{"compound": "low-density non-crystalline InGaZnO4 (mass density 5.24 g/cm³)", "system": "O atom (neighbours Ga at 1.83 Å (which has 4 O), Ga at 1.83 Å (4 O), Zn at 2.03 Å (4 O)), melt-quench model no. 4, without defects, 1 eV smearing, energy calibration from the experimental ZnO peak position", "method": "LAK with a full core hole on r²SCAN geometries", "remark": "not checked against measurements; a learned potential made the glass", "peak cross-section of the O K-edge absorption (the only peak) [Mb]": 1.26}